Simulation summary

When LiMnSb (P4_222) is calculated with DFT (r2SCAN), the largest local moment is 4.29 μ_B, the net magnetization is 0.00 T and the energetic preference for ferromagnetism over the lowest-lying alternative ordering is -242 meV per magnetic atom.